Computed values

According to PBEsol, GB diffusion of Pt in the Σ5 (210)[001] symmetric tilt GB of fcc Cu (remark: the same calculation in r2SCAN missed its lab check) has an energy change on segregation from the lowest-energy site in bulk Cu (negative if energetically favourable) of -0.33 eV.